Q: What does r²SCAN give for ordered AuCd0.75Zn0.25 in No. 123?
A: The mass per unit volume is 13.68 g/cm^3, the ΔE vs. competing phases is 11 meV atom⁻¹, the cohesive energy (E_coh) is 2.50 eV atom⁻¹ and the density of states at the Fermi energy is 0.25 per eV per atom.

Q: What does r²SCAN give for Si3PON5 in No. 1?
A: The mass per unit volume is 2.90 g/cm^3, the ΔE vs. competing phases is 4 meV atom⁻¹ and the cohesive energy (E_coh) is 5.73 eV atom⁻¹.